Calculated properties

Task: estimate the HSE06 result for the (111̄) Cs₂In₂(Te₄O₁₀)(TeO₃)₂ surface (space group P1̄, triclinic) (terminated by O over O (out of CsO₂), CsO (out of CsO₂) and Te, from the bulk band edges).
Answer: electron affinity χ 2.34 eV

Q: What does r2SCAN give for the (0001) LaF₃ surface (space group P6₃/mmc, hexagonal) (terminated by F over LaF, from the bulk band edges)?
A: The electron affinity χ is 2.14 eV.

Q: What does HSE06 give for the (100) surface of BaPdF4 (space group I4/mcm) (ending in 2 F over BaPd, from the bulk band edges)?
A: The electron affinity χ is 3.48 eV.

Q: What does r2SCAN give for the (111) LiSCN surface (space group Pnma, orthorhombic) (terminated by a half-occupied layer of N over C, from the bulk band edges)?
A: The electron affinity χ is 2.23 eV.

Q: What does HSE06 give for the (100) DyPtSb surface (space group F4̄3m, cubic) (terminated by DySb over Pt, from the bulk band edges) (remark: 4f levels left out)?
A: The electron affinity χ is 2.64 eV.

Q: What does r2SCAN give for the (100) Ge₅Si₁₁ surface (space group Cm, monoclinic) (terminated by GeSi₃ over Ge₂Si₂, GeSi₃ and GeSi₃, from the bulk band edges)?
A: The electron affinity χ is 4.15 eV.

Q: What does r2SCAN give for the (100) Ba₂NdBiO₆ surface (space group C2/m, monoclinic) (terminated by 2 O over NdBi, from the bulk band edges) (remark: 4f levels left out)?
A: The electron affinity χ is 2.89 eV.

Q: What does HSE06 give for the (100) Cd₂UO₅ surface (space group C2/c, monoclinic) (terminated by O over Cd, from the bulk band edges)?
A: The electron affinity χ is 3.34 eV.

Task: estimate the HSE06 result for the (30-1) surface of Mg2Si2AsP3 (space group C2) (ending in P over Mg2Si2AsP, from the bulk band edges).
Answer: electron affinity χ 4.00 eV

Q: What does HSE06 give for the (010) La₂Zn₂O₅ surface (space group Pnma, orthorhombic) (terminated by a half-occupied layer of O over Zn, from the bulk band edges)?
A: The electron affinity χ is 1.74 eV.

Task: estimate the r2SCAN+rVV10 result for the (102) surface of VS3 (space group P21/m) (ending in half a plane of S over S, V, S, S, half a plane of S and S, from the bulk band edges).
Answer: electron affinity χ 4.47 eV

Q: What does r2SCAN give for the (100) surface of SrCa(O2)2 (space group C2/m) (ending in O over O and SrCa, from the bulk band edges)?
A: The electron affinity χ is 1.79 eV.

Q: What does HSE06 give for the (001) Lu₂TiO₅ surface (space group Pnma, orthorhombic) (terminated by O over Lu, from the bulk band edges)?
A: The electron affinity χ is 1.94 eV.

Q: What does HSE06 give for the (011) surface of RuP2O7 (space group P-1) (ending in half a plane of O over P, half a plane of O and 2 O, from the bulk band edges)?
A: The electron affinity χ is 7.23 eV.

Q: What does r2SCAN+rVV10 give for the (010) Cs₃AsSe₄ surface (space group Pnma, orthorhombic) (terminated by Cs over Se, from the bulk band edges)?
A: The electron affinity χ is 2.09 eV.

Q: What does r2SCAN+rVV10 give for the (001) surface of SrYAgSe3 (space group Cmcm) (ending in half a plane of SrAgSe over Se, from the bulk band edges)?
A: The electron affinity χ is 3.24 eV.

Q: What does HSE06 give for the (101̄0) La₃AlTiS₇ surface (space group P6₃, hexagonal) (terminated by S over S and La, from the bulk band edges)?
A: The electron affinity χ is 3.45 eV.

Task: estimate the r2SCAN+rVV10 result for the (010) (H₃O)₂ZrF₆ surface (space group C2/c, monoclinic) (terminated by 2 H over 2 F, from the bulk band edges).
Answer: electron affinity χ 2.16 eV

Task: estimate the HSE06 result for the (101̄0) C40 CrSi₂ surface (terminated by Cr over 2 Si, from the bulk band edges).
Answer: electron affinity χ 2.61 eV

Task: estimate the HSE06 result for the (011̄2) GaZr₂(PO₄)₃ surface (space group R3̄c, rhombohedral) (terminated by a half-occupied layer of GaO₂ over PO₂, from the bulk band edges).
Answer: electron affinity χ 2.39 eV

Task: estimate the HSE06 result for the (011̄2) Ba₃WO₆ surface (space group R3̄, rhombohedral) (terminated by Ba over BaO₂, from the bulk band edges).
Answer: electron affinity χ 0.21 eV

Q: What does HSE06 give for the (112̄0) LiNbO3-type MgSnO₃ surface (terminated by O over 2 O, from the bulk band edges)?
A: The electron affinity χ is 4.90 eV.

Q: What does HSE06 give for the (100) Ag₂GeO₃ surface (space group Cmc2₁, orthorhombic) (terminated by AgO over GeO, from the bulk band edges)?
A: The electron affinity χ is 5.24 eV.

Q: What does r2SCAN give for the (001) surface of Na2NbO2(AsO4) (space group C2/c) (ending in half a plane of Na over O, from the bulk band edges)?
A: The electron affinity χ is 3.45 eV.

Task: estimate the HSE06 result for the (101) Zn₂SiO₄ surface (space group I4̄2m, tetragonal) (terminated by O over Zn, from the bulk band edges).
Answer: electron affinity χ 3.72 eV

Q: What does r2SCAN+rVV10 give for the (110) BaAu₂Se₂ surface (space group I4₁/amd, tetragonal) (terminated by a half-occupied layer of Au over BaSe₂, from the bulk band edges)?
A: The electron affinity χ is 3.99 eV.

Task: estimate the HSE06 result for the (011) surface of ZnSnAsP (space group I212121) (ending in half a plane of As over Zn, from the bulk band edges).
Answer: electron affinity χ 3.68 eV

Q: What does r2SCAN+rVV10 give for the (101̄0) YAl₃Cl₁₂ surface (space group P3₁12, trigonal) (terminated by 2 Cl over 2 Cl (out of YCl₂), 2 Al, 2 Cl, 2 Cl, 2 Cl and Y₂Cl₆, from the bulk band edges)?
A: The electron affinity χ is 4.14 eV.

Q: What does HSE06 give for the (0001) Cs₃In₂Br₉ surface (space group P6₃/mmc, hexagonal) (terminated by Cs over 3 Br, from the bulk band edges)?
A: The electron affinity χ is 3.59 eV.

Q: What does HSE06 give for the (213̄4) In₃AlO₆ surface (space group R3̄, rhombohedral) (terminated by In₂O₃ over In₂Al₂O₆, from the bulk band edges)?
A: The electron affinity χ is 3.67 eV.

Task: estimate the HSE06 result for the (010) brownmillerite Sr₂In₂O₅ surface (space group Ima2, orthorhombic) (terminated by a half-occupied layer of O over O, from the bulk band edges).
Answer: electron affinity χ 3.90 eV

Q: What does HSE06 give for the (100) Be₂Sn₂As₃P surface (space group C2, monoclinic) (terminated by a half-occupied layer of As over BeSn, from the bulk band edges)?
A: The electron affinity χ is 4.06 eV.